DFT results

Cu₂CdPbS₂Se₂ (C2) by r2SCAN+rVV10+SOC => formation energy from the elements -0.40 eV atom⁻¹
Al₃In₂As₅ (Imm2) by DFT-r2SCAN => formation energy from the elements -0.53 eV atom⁻¹
wurtzite-derived Zn₂SbN₃ by r2SCAN+D3(BJ) (remark: doubtful: it includes the strain energy of another functional's geometry) => formation energy from the elements 0.00 eV atom⁻¹
cubic perovskite SrGeO₃ by DFT-HSE06 => formation energy from the elements -2.26 eV atom⁻¹
BeHg₃Te₂S₂ (Cmm2) by optB88-vdW => formation energy from the elements -0.25 eV atom⁻¹
MgAg2SnSe4 (P-42m) by SevenNet-l3i5 (machine-learned potential) => formation energy from the elements -0.49 eV atom⁻¹
Mg₂Ru₂O₈ClF (Cm) by DFT-PBEsol => formation energy from the elements -1.38 eV atom⁻¹
SbTe₂ (C2/m) by PBEsol+D3 (remark: doubtful: it includes the strain energy of another functional's geometry) => formation energy from the elements -0.02 eV atom⁻¹
Mg₃ZnGe₈ (R3̄m) by AM05 => formation energy from the elements 0.02 eV atom⁻¹
Cu₃AsSe₂S₂ (Cmm2) by DFT (LDA) => formation energy from the elements -0.23 eV atom⁻¹
Zr₂MoAu (Fm3̄m) by DFT (LDA) => formation energy from the elements -0.31 eV atom⁻¹
Sr2Zn2In2Cd3Ga (C2) by DFT-PBEsol => formation energy from the elements -0.30 eV atom⁻¹
SrCdO₂ (P4/mmm) by RPA@r2SCAN => formation energy from the elements -2.10 eV atom⁻¹
SrGa₂Ge₂ (P3̄m1) by r2SCAN+D3(BJ) (remark: doubtful: it includes the strain energy of another functional's geometry) => formation energy from the elements -0.40 eV atom⁻¹
Sr₂LuBiO₆ (Fm3̄m) by DFT-PBEsol => formation energy from the elements -2.43 eV atom⁻¹
Au₅In (C2/m) by DFT-r2SCAN => formation energy from the elements -0.09 eV atom⁻¹
Y₃PdAl₃Ge₂ (P6̄2m) by DFT (LDA) => formation energy from the elements -0.90 eV atom⁻¹
Pb2SSe (C2/m) by DFT-r2SCAN => formation energy from the elements -0.68 eV atom⁻¹
Ta3B4 (Immm) by GAM => formation energy from the elements -1.05 eV atom⁻¹
BeSn₂ZnTe₄ (C2/m) by DFT-PBEsol => formation energy from the elements -0.13 eV atom⁻¹
Au2AgZn (Pm) by BEEF-vdW => formation energy from the elements -0.08 eV atom⁻¹
CaCuF₄ (P2₁/c) by DFT-HSE06 => formation energy from the elements -2.95 eV atom⁻¹
K₄Pd₂S₅O (Cm) by BLYP (remark: doubtful: it includes the strain energy of another functional's geometry) => formation energy from the elements -0.72 eV atom⁻¹
K₂BaSrSb₂ (P4̄m2) by SevenNet-l3i5 (machine-learned potential) => formation energy from the elements -0.72 eV atom⁻¹